{"formula": "amorphous InGaZnO4 of low density (4.75 g/cm³)", "case": "In atom (with a share of the trapped electrons; neighbours O at 2.16, 2.19 and 2.23 Å; nearest metal Zn at 2.62 Å; 1.71 Å from the defect) at an O vacancy holding one H (charge -1; as H on metal; the missing O was bonded to 1 In, 1 Ga and 1 Zn; nearest metals In at 1.7 Å, Zn at 1.8 Å, Ga at 2.3 Å, In at 3.7 Å and In at 4.2 Å)", "xc": "r2SCAN meta-GGA", "remark": "not checked against measurements; a learned potential made the glass; metals trap two of the electrons, and in HSE06 such forms are almost never as stable as charge +1; without the cell's charged background, about 0.2 eV higher per unit of positive charge; with the core hole its sign may differ", "initial-state In 1s binding-energy shift (relative to its element's mean in the defect-free film) [eV]": 0.11, "initial-state In 1s binding-energy shift (relative to the same atom without the defect) [eV]": -0.33}